Na/B co-substituted wurtzite ZnO with cation-site fractions of 25% Na and 25% B, cell and ions relaxed to zero stress, single Zn24Na12B12O48 SQS cell | r2SCAN+rVV10 | mean in-plane Born effective charge of O (plane normal to c): -1.84 e | mean c-axis Born effective charge of O: -1.81 e